DFT results

| formula | space group | case | functional | remark | result |
|---|---|---|---|---|---|
| Bi₂O₂₁S₆ | P1̄ | F at the O position, on the 2i (0.26, 0.72, 0.44) site | HSE | - | (+1/−1) defect level above the top of the valence band 3.05 eV; (+1/−1) defect level below the bottom of the conduction band 2.95 eV |
| AgAl₃As₂Te₂ | P4̄m2 | N at the Te position | HSE | - | (0/−1) defect level above the top of the valence band 0.09 eV; (0/−1) defect level below the bottom of the conduction band 1.44 eV |
| silver bismuth sulphide | R3̄m | N at the S position | r2SCAN with HSE06 band edges | - | (0/−1) defect level above the top of the valence band 0.00 eV; (0/−1) defect level below the bottom of the conduction band 1.11 eV |
| AsRuSe | P2₁ | O at the Se position, 2a position with (x, y, z) = (0.16, 0.37, 0.57) | HSE | - | (+1/0) defect level above the top of the valence band 0.21 eV; (+1/0) defect level below the bottom of the conduction band 1.48 eV; (0/−1) defect level above the top of the valence band 1.12 eV; (0/−1) defect level below the bottom of the conduction band 0.57 eV; (−1/−2) defect level above the top of the valence band 1.30 eV; (−1/−2) defect level below the bottom of the conduction band 0.39 eV |
| GaLa₃Se₇Zn | P6₃ | Zr at the La position | r2SCAN+rVV10 with HSE06 band edges | further charges may be stable | (+1/0) defect level above the top of the valence band 1.50 eV; (+1/0) defect level below the bottom of the conduction band 0.96 eV; (0/−2) defect level above the top of the valence band 1.95 eV; (0/−2) defect level below the bottom of the conduction band 0.50 eV |
| Y3TaO7 | C2221 | Fe on Ta's site | r2SCAN with HSE06 band edges | further charges may be stable | (+1/0) defect level above the top of the valence band 0.71 eV; (+1/0) defect level below the bottom of the conduction band 4.44 eV; (0/−1) defect level above the top of the valence band 1.62 eV; (0/−1) defect level below the bottom of the conduction band 3.53 eV; (−1/−2) defect level above the top of the valence band 2.08 eV; (−1/−2) defect level below the bottom of the conduction band 3.07 eV |
| Ag2CdSiTe4 | I-42m | Li on Cd's site | r2SCAN+rVV10 with HSE06 band edges | - | (0/−1) defect level above the top of the valence band 0.04 eV; (0/−1) defect level below the bottom of the conduction band 1.07 eV |
| CaO₈TeZr₂ | Cmmm | H interstitial | HSE | - | (+1/−1) defect level above the top of the valence band 3.06 eV; (+1/−1) defect level below the bottom of the conduction band 0.88 eV |